Calculated properties

1. Rh(C2H4)Cl2 adsorbed on Rh(111): rev-vdW-DF2 (remark: this method missed its lab check) formation energy taking Rh(s), CH$_{4}$(g), HCl(g) and H$_{2}$(g) as the reference states -0.13 eV
2. interstitial molecular N$_{2}$ in low-density amorphous InGaZnO$_{4}$ (ρ = 4.75 g/cm³), next to a void, where at charge 0 it settles as molecular N$_{2}$, both N atoms lacking metal bonds, Fermi level at the bottom of the conduction band, N$_{2}$ gas as the reference state: HISS (remark: a learned potential made the glass; not checked against measurements; without dispersion; one site in one model) formation energy in charge state 0 -0.13 eV